crystal	symmetry	case	method	remark	result
Mg<sub>2</sub>LaZn<sub>2</sub>Sn<sub>2</sub> intermetallic	#166	-	r²SCAN+SOC	doubtful: it includes the strain energy of another functional's geometry	E<sub>f</sub> -0.34 eV per atom
Pt<sub>5</sub>Ag<sub>6</sub> intermetallic	#8	substitutional Al impurity at the Pt site (next to 8 Ag and 4 Pt), 1 in 15	GGA-PBEsol	-	DOS within ~0.4 eV of E<sub>F</sub> 0.505 states/eV per atom
Hf2TiMoSi2	P21/m	(100) surface, 13.8 Å film	PET-MAD-S 1.6 (machine-learned potential)	-	γ<sub>surf</sub> 2.71 J m-2
vanadium zinc silicide V<sub>9</sub>Zn<sub>2</sub>Si<sub>16</sub>	#5	middle pair	LDA	doubtful: it includes the strain energy of another functional's geometry	binding energy E<sub>b</sub> of the defect pair (negative for attraction) 0.201 eV
beta-zirconium monosilicide	-	-	GGA-PBEsol	-	DOS within ~0.4 eV of E<sub>F</sub> 0.335 states/eV per atom
CaAuBi intermetallic	#166	neutral Ca-on-Au antisite defect, 24-atom cell	r²SCAN	-	DOS within ~0.4 eV of E<sub>F</sub> 0.251 states/eV per atom
Zr<sub>2</sub>Zn<sub>3</sub> intermetallic	#43	(100) slab, 4.6 Å film	HSE12s	doubtful: it includes the strain energy of another functional's geometry	γ<sub>surf</sub> 1.54 J m-2
Sr<sub>4</sub>Po<sub>3</sub>S	#221	-	HSE06	-	hole conductivity effective mass (directional harmonic mean) 0.301 m₀; modulus of rigidity (Hill average) 21.40 GPa; Young's modulus E in the Hill approximation 52.97 GPa; highest phonon frequency at q = 0 for the cell used in the calculation 134.3 1/cm; ν<sub>VRH</sub> 0.238; longitudinal acoustic velocity (polycrystalline average) 3.324 km/s
MoPt<sub>4</sub> intermetallic	#139	(110) slab, 3.9 Å film	r²SCAN+SOC	-	vacuum work function 5.30 eV
copper chromium sulfide Cu<sub>2</sub>CrS<sub>4</sub>	#111	two-dimensional crystal, 2 layers	rVV10	-	ionization energy 5.52 eV
yttrium germanide Y<sub>5</sub>Ge<sub>3</sub>	#193	substitutional Sn impurity at the Ge site, 1 in 12	LDA	doubtful: it includes the strain energy of another functional's geometry	substitutional energy 0.30 eV
Pd3Ni3AgAu2In6	R3	-	HISS	-	DOS within ~0.4 eV of E<sub>F</sub> 0.338 states/eV per atom; energy relative to the composition-weighted average of PdNiAuIn<sub>2</sub> and PdNiAgIn<sub>2</sub> in their P3m1 forms 1.192 meV per atom
HfZr<sub>2</sub>Se<sub>3</sub>Te<sub>3</sub>	-	substitutional Sb impurity at the Te site (site 3 of 3) in a sheet, 1 in 9	HSE06	-	DOS within ~0.4 eV of E<sub>F</sub> 0.106 states/eV per atom
Ca<sub>5</sub>Pd<sub>4</sub>Ag intermetallic	#123	(101) slab, 10.3 Å film	HSE06	doubtful: it includes the strain energy of another functional's geometry	γ<sub>surf</sub> 1.09 J m-2
Nb<sub>4</sub>Mn<sub>3</sub>Fe intermetallic	#47	neutral H interstitial, 32-atom cell, from the pure elements	vdW-DF	doubtful: it includes the strain energy of another functional's geometry	E<sub>f</sub> 0.33 eV
Zn5STe4	Imm2	(100) surface, 6.3 Å film	r²SCAN	-	ionization energy 5.61 eV
Pd<sub>3</sub>Ag<sub>2</sub>Sn intermetallic	#12	substitutional Cd impurity at the Pd site (next to 6 Ag, 4 Pd and 2 Sn), 1 in 18	GGA-PBEsol	-	DOS within ~0.4 eV of E<sub>F</sub> 0.306 states/eV per atom
ZnIn4Ga5	P1	-	HSE06	-	DOS within ~0.4 eV of E<sub>F</sub> 0.354 states/eV per atom
gold indium antimonide Au<sub>3</sub>In<sub>4</sub>Sb<sub>2</sub>	#71	(100) slab, 9.3 Å film	HSE06	-	vacuum work function 4.17 eV
TiMoAl<sub>4</sub> intermetallic	#119	neutral vacancy on the Al sublattice (next to 8 Al and 4 Ti), 48-atom cell, from the pure elements	r²SCAN+SOC	doubtful: it includes the strain energy of another functional's geometry	E<sub>f</sub> 1.83 eV
Pt5GaAs	P4/mmm	-	HSE06	-	DOS within ~0.4 eV of E<sub>F</sub> 0.136 states/eV per atom
cesium copper sulfide CsCuS	#63	(100) slab, 5.3 Å film	r²SCAN	-	CBM depth below vacuum 0.39 eV
ZrMn<sub>6</sub>AlSn<sub>5</sub> intermetallic	#187	-	LDA	-	DOS within ~0.4 eV of E<sub>F</sub> 0.617 states/eV per atom; DOS spin polarization near E<sub>F</sub> -2.05 %; maximum spin magnetic moment on a single atom 2.426 μB
Pd<sub>4</sub>Zn<sub>2</sub>GaSn intermetallic	#123	neutral Sn-on-Pd antisite defect, 32-atom cell, from the pure elements	r²SCAN	-	E<sub>f</sub> 2.44 eV
CsSrF<sub>3</sub> (cesium strontium trifluoride)	#127	neutral Cs-on-Sr antisite defect, 40-atom cell	BLYP	-	total magnetic moment per cell 1 μB; maximum spin magnetic moment on a single atom 0.166 μB
CrFePd<sub>3</sub>Pt<sub>3</sub> intermetallic	#38	-	PBEsol+DMFT	-	largest persistent d-electron local moment in the paramagnet 3.835 μB; maximum equal-time d-shell moment 4.014 μB
copper indium silicide Cu<sub>6</sub>InSi	#25	-	r²SCAN+D3(BJ)-ATM	-	DOS within ~0.4 eV of E<sub>F</sub> 0.275 states/eV per atom
V<sub>3</sub>FePt<sub>12</sub> intermetallic	#123	-	GGA-PBEsol	-	E<sub>f</sub> -0.39 eV per atom
stannite-type CuMn<sub>2</sub>InSe<sub>4</sub>	#121	neutral native Mn interstitial, 32-atom cell, from the pure elements	N12	doubtful: it includes the strain energy of another functional's geometry	E<sub>f</sub> 1.80 eV
MgYIn intermetallic	#189	substitutional Zn impurity at the Mg site, 16.7% Zn	r²SCAN+SOC	-	DOS within ~0.4 eV of E<sub>F</sub> 0.259 states/eV per atom
La4NiPt5Mn2Si8	Fmm2	-	HSE06	-	net spin moment 0.41 Bohr magnetons per atom
iron arsenide Fe<sub>3</sub>As	#221	(111) slab, 4.1 Å film	rVV10+SOC	-	net spin moment 1.58 Bohr magnetons per atom